First-principles data

Task: estimate the HSEsol result for a neutral S interstitial in monoclinic Hf$_{3}$S$_{7}$TeZr (Pm) (24-atom supercell) (remark: doubtful: the average over energy may be far from the value at the Fermi level itself, and can even change the other way).
Answer: density of states within about 0.4 eV of the Fermi level 0.055 states/eV per atom